First-principles data

crystal; case; method; remark; I 3d5/2 binding energy (referenced to the vacuum level of the adsorbate-free surface, calibrated to one measured line) [eV]
InGaZnO4 (amorphous, bare surface); I atom (bonded to Si, and to Ga of the surface) of intact adsorbed SiH2I2, coverage 0.86 per nm²; r2SCAN ΔSCF on r2SCAN+rVV10 geometries; "its lab check passed, but had no case like this; one small patch, and a learned potential made the glass; at best metastable, as a reacted form is lower"; 625.52